Calculated properties

Within PBEsol on r²SCAN+rVV10 geometries, Al in place of Zr paired with a vacancy of O at the 180° domain wall on (100) in polar orthorhombic (Pca21) ZrO2 (with the tetragonal pattern reversed and the polar layers in register, charge +1, defect at (0, 0, 0) and (-0.25, -0.25, 0.25) of the non-polar parent's cell, 3-fold O site, one defect per 51 Å² of wall, wall moving with oxygen crossing the cation plane) (remark: not checked against measurements; the wall slides freely from some places; uncorrected for its images' field, which can attract the wall) is found to have a ΔE_barrier for the DW to pass the defect, overall, easier direction of 0.822 eV and a ΔE_barrier for the DW to pass the defect, overall, harder direction of 0.958 eV.
Within RPBE//rev-vdW-DF2, C6H6 adsorbed on Si-terminated TiSi(210) (axes b < c < a) (remark: the same calculation in rev-vdW-DF2 missed its lab check) is found to have a binding energy to the surface (negative if bound) of 0.22 eV and a ΔEf [CH4(g)/H2(g) reference] of 7.22 eV.
The reaction [C2H3O2]* + Mo(MeCp)(CO)2(NO) → [C2H3O2]Mo(MeCp)(CO)(NO)* + CO (Mo(MeCp)(CO)2(NO) = dicarbonyl(methylcyclopentadienyl)(nitrosyl)molybdenum) at a full inhibitor layer of acetic acid (bound by AcOH + OH* → C2H3O2* + H2O; 5.4 per nm²), less one molecule per cell, on non-crystalline Al2O3 with 7.2 surface OH groups per square nanometer (surface cell area 1.11 nm², p = 10 Pa) was studied in transition-state theory on optB88-vdW//r²SCAN+rVV10 (remark: not checked against measurements; an unconfirmed saddle; one patch of a glass that a learned potential made; the reference layer relaxed to a lower form; the slab has a lower form; with estimated vibrations), where its Arrhenius activation energy Ea with the adsorbed state as initial state, T = 250 °C equals 1.86 eV, its log10(k/s⁻¹) from the adsorbed state at 250 °C equals -5.0, its log10(k_−1/s⁻¹) for the reverse step at 250 °C equals 7.1 and its log10 of the fraction of impinging molecules that react at 250 °C equals -13.0.
wurtzite AlN with 16.7% Ca and 16.7% Ti on the cation sublattice ((0001)-oriented film at -1% biaxial strain, single Al32Ca8Ti8N48 special quasirandom structure) was studied in r²SCAN+rVV10 (remark: not checked against measurements), where its static dielectric constant in the c-plane, strain-clamped equals 10.02 and its low-frequency dielectric constant for E ∥ c, clamped cell equals 12.43.
Within r²SCAN+rVV10, the reaction Hf(NMe2)4 → C8H23HfN4* + H* (by C-H scission; Hf(NMe2)4 = tetrakis(dimethylamido)hafnium) on bare WC(0001), ending in W (0.88 nm² of surface per supercell) (remark: crowded by its periodic images) is found to have a dTS(C–H) of the bond cleaved in the reaction of 1.53 angstrom, a lower bound on the imaginary frequency of the transition state of 1130 1/cm and a ZPE correction to the transition-state energy, relative to the separated reactants of -0.13 eV.
Within DFT (PBEsol), cation-anion co-doped m-HfO2 (P21/c), Ta on 6.25% of cation sites, N on 3.12% of anion sites (unstressed, disorder represented by a single Hf30Ta2O62N2 quasirandom cell) (remark: not checked against measurements) is found to have a one third of the trace of the optical dielectric tensor of 5.14.
Within ωB97M-V//r²SCAN+rVV10, the etch step (*N)2(*NH)Si(NH2) + H2O(g) → (*N)(*NH)Si(NH2)(OH) + *NH (H2O breaking the Si-N back bond (to *N)) on β-Si3N4 (0001) slab with 6.0 surface NH2 and 6.0 surface NH per square nanometer (periodic surface cell, 1.50 nm² in area) (remark: not checked against measurements) is found to have an E_ads before reaction (negative = bound) of -0.44 eV, a reaction energy from the separated reactants to the product of 0.96 eV and a reaction energy from the separated reactants to the product, at the best site found of 0.05 eV.
The reaction Hf(NMe2)3* + F* → Hf vacancy + HfF(NMe2)3(g) at a top Hf atom (originally bonded to already come out onto the surface, 6.3 Å from its site, and has 6 F) on fluorinated monoclinic HfO2(-111) surface at a F coverage of 18.3 nm⁻² (rebuilt surface geometry, in-plane cell area 1.31 nm²) was studied in RPBE//r²SCAN+rVV10 (remark: not checked against measurements; the surface has many rebuilt forms, and lower ones may exist; the surface is metastable, as it has a lower form), where its etch product desorption energy equals 0.67 eV.
A Zn atom (bonded to 4 O at 1.93 to 2.10 Å) in a-InZnO (In:Zn = 1:5) (sample 1, generated by quenching, no defect introduced) was studied in LAK on r²SCAN geometries (remark: such values missed their lab check; a learned potential made the glass; the sign means little, as η is near 1), where its ⁶⁷Zn NMR quadrupolar coupling parameter C_Q equals 20.7 MHz.
Within r²SCAN ΔSCF on HSE06 geometries, an O atom (bonded to 1 Al at 1.90 Å and 2 In at 2.00 to 2.10 Å; 2.8 Å from the defect's centre; 0.6 Å into the amorphous In3GaZn2O8 from the interface) at an O vacancy with added F (charge +1; 2.6 Å into the amorphous In3GaZn2O8 from the interface) in a stack of a-Al2O3 on a-In3GaZn2O8 (remark: atoms' shifts narrowly missed their lab check; one small model of the interface) is found to have a change in the same atom's O 1s binding energy on introducing the defect of 0.67 eV.
Within r²SCAN+rVV10, the reaction HF(g) → HF(surface, split or whole) on 4H-SiC(0001), with one H on each top Si atom, after adsorbing 3.1 HF per nm² (periodic surface cell, 0.98 nm² in area) (remark: this method missed its lab check on metals; a rebuilt layer, which a real surface needn't reach; on the hexagonally stacked one of this polytype's two terraces) is found to have a mean differential reaction energy over the range from zero to this coverage of -1.04 eV and a mean ΔE_rxn from 2.0 nm⁻² up to this coverage of -1.13 eV.
The reaction OH(surface) + HBr(g) → Br(surface) + H2O(g) on m-HfO2(001) with 7.6 bridging OH nm⁻², after Br substitution of 7.6 OH nm⁻² (periodic surface cell, 1.05 nm² in area) was studied in HSE06//r²SCAN+rVV10 (remark: not checked against measurements), where its mean differential reaction energy over the range from zero to this coverage equals 0.27 eV and its mean ΔE_rxn from 5.7 nm⁻² up to this coverage equals 0.77 eV.